Computed values

formula	space group	system	method	remark	result
K2TaSnO6	#225	substitutional In impurity at the Sn site (In(Sn)), 1/4 substitution	DFT (PBEsol)	-	substitutional energy 2.49 eV
Ca4SnP	#123	substitutional Ga impurity at the Sn site (Ga(Sn)), 1/4 substitution	hybrid DFT (HSE06)	-	near-Fermi-level density of states (DOS, window half-width ≈ 0.4 eV) 0.309 states/eV per atom
chalcopyrite CuGaSe2	I-42d	Ni substituting for Ga, 1 in 10	hybrid DFT (HSE06)	-	largest on-site spin moment 1.388 Bohr magnetons
Sr2Zn4AlGe3	P-4m2	-	DFT (r2SCAN)	-	near-Fermi-level density of states (DOS, window half-width ≈ 0.4 eV) 0.210 states/eV per atom
YAlGe	#139	neutral Ge on the Al site (Ge(Al)), 30-atom supercell, referenced to the pure elements	PET-OMAD-S (machine-learned potential)	-	E_f 0.37 eV
La2YScO6	#146	-	hybrid DFT (HSE06)	-	V/N 15.1 Å³/atom
KBiO3	Pn-3	neutral K vacancy (3-fold site), 60-atom cell, from the pure elements	DFT (PBEsol)	-	E_f 4.38 eV
HfTi3Mn2	P4/mmm	-	DFT (PBEsol)	-	bulk elastic modulus 152 GPa
Cu2Al3 (11-20) surface	#164	8.2 Å thin film	MS-B86bl	doubtful: it includes the strain energy of another functional's geometry	specific surface energy 1.03 J m-2
Co3B2O6	#58	substitutional Cu impurity at the Co site (Cu(Co)) (site 1 of 2), 1/12 substitution	SOGGA11	not the ground state	theoretical occupied-unoccupied gap 0.000 eV
Ti3Pt2PdZn2Al	Amm2	-	hybrid DFT (HSE06)	-	near-Fermi-level density of states (DOS, window half-width ≈ 0.2 eV) 0.442 states/eV per atom
Co2NiAl3	P4/mmm	(110) surface, 8.0 Å film	DFT (LDA)	-	theoretical bandgap 0.00 eV